Sr2LuNbO6 (P21/c), neutral Lu vacancy, 40-atom cell, from the pure elements by PBEsol => formation energy 13.28 eV
monoclinic PdHfSi (No. 11), neutral hafnium vacancy (next to 5 Hf, 5 Pd and 5 Si), 36-site supercell, all Δμ = 0 relative to the elemental phases by MACE-MPA-0 (machine-learned potential) => formation energy 3.27 eV
tetragonal BiAg<sub>4</sub>Ba<sub>2</sub>As<sub>3</sub> (No. 115), neutral bismuth-on-arsenic antisite defect (5-fold site), 30-site supercell, all Δμ = 0 relative to the elemental phases by r2SCAN => formation energy 0.58 eV
tetragonal Sn<sub>2</sub>PtFeNb<sub>2</sub> (No. 122), neutral niobium vacancy, 24-site supercell, all Δμ = 0 relative to the elemental phases by vdW-DF-cx (remark: doubtful: it includes the strain energy of another functional's geometry) => formation energy 3.50 eV
rhombohedral GaCoV<sub>3</sub>Se<sub>8</sub> (No. 160), neutral gallium-on-selenium antisite defect (next to 1 Co, 1 Ga and 2 V), 26-site supercell, all Δμ = 0 relative to the elemental phases by MACE-MPA-0 (machine-learned potential) => formation energy 1.01 eV
GaAl3B2P6 (C2), neutral Cu interstitial, 36-atom cell, from the pure elements by PBEsol (remark: doubtful) => formation energy 1.76 eV
MgLa3In12 (P4/mmm), neutral Mg-on-In antisite (site 2 of 5), 32-atom cell, from the pure elements by MACE-MPA-0 (machine-learned potential) => formation energy -0.15 eV
rhombohedral YHBr<sub>2</sub> (No. 160), neutral hydrogen self-interstitial, 28-site supercell, all Δμ = 0 relative to the elemental phases by SCAN+rVV10 => formation energy 2.84 eV
monoclinic ordered In<sub>0.5</sub>Ga<sub>0.5</sub>P (No. 8), neutral indium self-interstitial, 32-site supercell, all Δμ = 0 relative to the elemental phases by PBEsol => formation energy 3.53 eV
TaPtSSe3 (P3m1), neutral Se-on-S antisite, 24-atom cell, from the pure elements by r2SCAN+D3(BJ) => formation energy 0.43 eV
tetragonal GaZnPdRh (No. 99), neutral rhodium-on-gallium antisite defect, 32-site supercell, all Δμ = 0 relative to the elemental phases by PBEsol => formation energy 1.60 eV
Sn4S3SeTe4 (P3m1), neutral Sn vacancy (site 1 of 4), 36-atom cell, from the pure elements by PET-OMat-S (machine-learned potential) (remark: doubtful: it includes the strain energy of another functional's geometry) => formation energy 0.94 eV
tetragonal PdCuLaSb<sub>2</sub> (No. 129), neutral antimony vacancy (4-fold site), 40-site supercell, all Δμ = 0 relative to the elemental phases by r2SCAN+D3(BJ) => formation energy 0.74 eV
triclinic SnSi<sub>8</sub>C (No. 1), neutral silicon vacancy (site 7 of 8), 30-site supercell, all Δμ = 0 relative to the elemental phases by PBEsol => formation energy 2.88 eV
monoclinic Al<sub>6</sub>Pd<sub>5</sub> (No. 12), neutral palladium-on-aluminum antisite defect (13-fold site), in the aluminum-rich limit, using a cell of 33 atoms by PBEsol => formation energy 2.46 eV
orthorhombic FeLi<sub>2</sub>Br<sub>4</sub> (No. 65), neutral lithium vacancy, 28-site supercell, all Δμ = 0 relative to the elemental phases by r2SCAN => formation energy 2.58 eV
BaHfAs2 (P63/mmc), neutral Ba vacancy, 32-atom cell, from the pure elements by MACE-MPA-0 (machine-learned potential) => formation energy 3.01 eV
rhombohedral GaZn<sub>3</sub>ScO<sub>6</sub> (No. 160), neutral oxygen vacancy (site 1 of 6), 33-site supercell, all Δμ = 0 relative to the elemental phases by LDA (remark: doubtful: it includes the strain energy of another functional's geometry) => formation energy 4.54 eV
orthorhombic Ga<sub>8</sub>RhSc<sub>2</sub> (No. 65), neutral gallium vacancy (site 2 of 3), 33-site supercell, all Δμ = 0 relative to the elemental phases by SevenNet-l3i5 (machine-learned potential) => formation energy 0.93 eV
monoclinic AlGa<sub>7</sub>P<sub>7</sub>As (No. 8), neutral phosphorus vacancy (site 5 of 7), 32-site supercell, all Δμ = 0 relative to the elemental phases by MACE-MPA-0 (machine-learned potential) => formation energy 2.69 eV
HfSn2SiO8 (I-4m2), neutral Sn vacancy (8-fold site), 48-atom cell, from the pure elements by r2SCAN-L (remark: doubtful: it includes the strain energy of another functional's geometry) => formation energy 11.23 eV
rhombohedral NiCoY<sub>2</sub>O<sub>6</sub> (No. 148), neutral cobalt vacancy, 40-site supercell, all Δμ = 0 relative to the elemental phases by r2SCAN => formation energy 3.49 eV
tetragonal AgCs<sub>5</sub>O<sub>2</sub>Te (No. 123), neutral tellurium-on-silver antisite defect, 36-site supercell, all Δμ = 0 relative to the elemental phases by SevenNet-0 (machine-learned potential) => formation energy -0.89 eV
orthorhombic PtRh<sub>2</sub>Zr<sub>5</sub> (No. 69), neutral platinum-on-zirconium antisite defect (15-fold site), 32-site supercell, all Δμ = 0 relative to the elemental phases by r2SCAN+SOC (remark: doubtful: it includes the strain energy of another functional's geometry) => formation energy -0.94 eV